{"compound": "gas-phase reaction PCl3 → PCl2 + Cl", "method": "a collision-limit estimate on ωB97M-V//PBE0-D3(BJ)", "remark": "not checked against measurements; may be wrong, to judge by measurements", "log10 of an upper bound on the high-pressure rate constant in s⁻¹ at 200 °C": -18.6, "log10 of an upper bound on the high-pressure rate constant in s⁻¹ at 300 °C": -12.4, "log10 of an upper bound on the high-pressure rate constant in s⁻¹ at 400 °C": -8.0}
{"compound": "gas-phase reaction TaCl4(NHEt) → TaCl4 + NHEt", "method": "a collision-limit estimate on ωB97M(2)//PBE0-D3(BJ)", "remark": "not checked against measurements", "log10 of an upper bound on the high-pressure rate constant in s⁻¹ at 200 °C": -18.4, "log10 of an upper bound on the high-pressure rate constant in s⁻¹ at 300 °C": -11.8, "log10 of an upper bound on the high-pressure rate constant in s⁻¹ at 400 °C": -7.2}
{"compound": "gas-phase reaction Rh(MeCp)(cod) → Rh(MeCp) + cod", "system": "cod: 1,5-cyclooctadiene", "method": "a collision-limit estimate on r2SCAN-D4//PBE0-D3(BJ)", "remark": "not checked against measurements", "log10 of an upper bound on the high-pressure rate constant in s⁻¹ at 200 °C": -21.1, "log10 of an upper bound on the high-pressure rate constant in s⁻¹ at 300 °C": -13.7, "log10 of an upper bound on the high-pressure rate constant in s⁻¹ at 400 °C": -8.5}
{"compound": "gas-phase reaction AlF3(NCMe) → AlF3 + MeCN", "system": "NCMe: acetonitrile", "method": "a collision-limit estimate on PBE0-D3(BJ)", "remark": "not checked against measurements", "log10 of an upper bound on the high-pressure rate constant in s⁻¹ at 200 °C": 2.6, "log10 of an upper bound on the high-pressure rate constant in s⁻¹ at 300 °C": 5.1, "log10 of an upper bound on the high-pressure rate constant in s⁻¹ at 400 °C": 6.9}
{"compound": "gas-phase reaction Zn(acac)2(PMe3) → Zn(acac)2 + PMe3", "system": "acac: acetylacetonato", "method": "a collision-limit estimate on PBE0-D3(BJ)", "remark": "not checked against measurements; at the collision or kT/h limit", "log10 of an upper bound on the high-pressure rate constant in s⁻¹ at 300 °C": 13.1}
{"compound": "gas-phase reaction Ru(dmamp)2 → Ru(dmamp) + dmamp", "system": "dmamp: 1-dimethylamino-2-methyl-2-propoxo", "method": "a collision-limit estimate on PBE0-D3(BJ)", "remark": "not checked against measurements; a ground state's spin is unsure", "log10 of an upper bound on the high-pressure rate constant in s⁻¹ at 200 °C": -32.0, "log10 of an upper bound on the high-pressure rate constant in s⁻¹ at 300 °C": -22.6, "log10 of an upper bound on the high-pressure rate constant in s⁻¹ at 400 °C": -16.0}
{"compound": "the gas-phase reaction HfBr(NMe2)3 → Hf(NMe2)3 + Br", "method": "a collision-limit estimate on ωB97M(2)//PBE0-D3(BJ)", "remark": "not checked against measurements", "log10 of an upper bound on the high-pressure rate constant in s⁻¹ at 200 °C": -36.6, "log10 of an upper bound on the high-pressure rate constant in s⁻¹ at 300 °C": -27.3, "log10 of an upper bound on the high-pressure rate constant in s⁻¹ at 400 °C": -20.7}
{"compound": "gas-phase reaction Bi(iBu)Cl2 → BiCl2 + iBu", "method": "a collision-limit estimate on ωB97M-V//PBE0-D3(BJ)", "remark": "not checked against measurements", "log10 of an upper bound on the high-pressure rate constant in s⁻¹ at 200 °C": -2.7, "log10 of an upper bound on the high-pressure rate constant in s⁻¹ at 300 °C": 1.3, "log10 of an upper bound on the high-pressure rate constant in s⁻¹ at 400 °C": 4.1}
{"compound": "the gas-phase reaction PdCl2(cod) → PdCl(cod) + Cl", "system": "cod: 1,5-cyclooctadiene", "method": "a collision-limit estimate on r2SCAN-D4//PBE0-D3(BJ)", "remark": "not checked against measurements", "log10 of an upper bound on the high-pressure rate constant in s⁻¹ at 200 °C": -15.7, "log10 of an upper bound on the high-pressure rate constant in s⁻¹ at 300 °C": -9.9, "log10 of an upper bound on the high-pressure rate constant in s⁻¹ at 400 °C": -5.8}
{"compound": "gas-phase reaction ZrCl2(OH)2 → ZrCl(OH)2 + Cl", "method": "a collision-limit estimate on CCSD(T)//PBE0-D3(BJ)", "remark": "not checked against measurements", "log10 of an upper bound on the high-pressure rate constant in s⁻¹ at 200 °C": -36.7, "log10 of an upper bound on the high-pressure rate constant in s⁻¹ at 300 °C": -27.5, "log10 of an upper bound on the high-pressure rate constant in s⁻¹ at 400 °C": -20.9}
{"compound": "gas-phase reaction Ru(CO)4(SMe2) → Ru(CO)4 + Me2S", "method": "a collision-limit estimate on PBE0-D3(BJ)", "remark": "not checked against measurements", "log10 of an upper bound on the high-pressure rate constant in s⁻¹ at 200 °C": 6.1, "log10 of an upper bound on the high-pressure rate constant in s⁻¹ at 300 °C": 8.4, "log10 of an upper bound on the high-pressure rate constant in s⁻¹ at 400 °C": 9.9}
{"compound": "gas-phase reaction [Cu(NH2)]2 → 2 Cu(NH2)", "method": "a collision-limit estimate on CCSD(T)//PBE0-D3(BJ)", "remark": "not checked against measurements", "log10 of an upper bound on the high-pressure rate constant in s⁻¹ at 200 °C": -9.6, "log10 of an upper bound on the high-pressure rate constant in s⁻¹ at 300 °C": -4.8, "log10 of an upper bound on the high-pressure rate constant in s⁻¹ at 400 °C": -1.3}